First-principles data

Task: estimate the DFT-PBEsol result for BaSrICl3 (R3m).
Answer: B0 24 GPa

Q: What does DFT-PBEsol give for TaZr2Ge6 (C222)?
A: The ΔHf is -0.53 eV atom⁻¹.